Calculated properties

amorphous Si3N4 with 4.3 NH2 and 4.3 NH per nm², carrying the product of N-H* + Ru(cymene)(chd) → N-Ru(cymene)(chd·H)*, reaction Ru(cymene)(chd·H)* + H2 → RuH(cymene)(chd·H)* + H* (with that H on an atom that held the fragment), cell footprint 1.16 nm², gas pressure set to 10 Pa / transition-state theory on optB88-vdW//r2SCAN+rVV10 (remark: not checked against measurements; a lower path may exist; its edge-sharing tetrahedra may be unusually reactive; one patch of a glass that a learned potential made; the product can fall back, so it assumes a further step that takes 1 s; the reference surface relaxed to a lower form; the slab has a lower form; the surface rearranged as it relaxed; with estimated vibrations) / log10 of the net rate per site in s⁻¹ at 150 °C, ignoring competing reactions -15.8 / log10 of the net rate per site in s⁻¹ at 250 °C, ignoring competing reactions -14.9 / log10 of the net rate per site in s⁻¹ at 350 °C, ignoring competing reactions -14.4 / log10 of the net rate per site in s⁻¹ at 450 °C, ignoring competing reactions -14.0
amorphous Si2N2O (1.7 NH2/nm², 3.4 OH/nm², 3.4 NH/nm²), reaction N-H* + Hf(NMe2)4 → N-Hf(NMe2)3* + HNMe2 (Hf(NMe2)4 = tetrakis(dimethylamido)hafnium) at a full inhibitor layer of (dimethylamino)trimethylsilane (bound by SiMe3(NMe2) + H* → SiC3H9* + C2H7N; 2.5 per nm²), cell footprint 1.18 nm², gas pressure set to 10 Pa / transition-state theory on optB88-vdW//r2SCAN+rVV10 (remark: not checked against measurements; its edge-sharing tetrahedra may be unusually reactive; one patch of a glass that a learned potential made; the slab has a lower form; with estimated vibrations) / Arrhenius activation energy of the reaction from the adsorbed state at 250 °C 2.16 eV / common logarithm of the forward reaction rate coefficient (per second, from the adsorbed state) at 250 °C -14.8 / lg(k_rev/s⁻¹), T = 250 °C 9.4 / log10 of the reactive sticking probability at 250 °C -25.9